Calculated properties

## layered α-AlLiO2
r2SCAN results
shear modulus μ: 115 GPa
modulus of elasticity: 278 GPa
Poisson's ratio: 0.20
ρ_calc: 3.42 g/cm³
bulk modulus B: 150 GPa
AU: 1.5
lab value: density 3.41 g/cm³ (α)

## SnIn2Rh (space group Cmcm)
r2SCAN results
first-neighbor distance r(Rh–Sn): 2.77 Å
first-neighbor distance r(Rh–In): 2.78 Å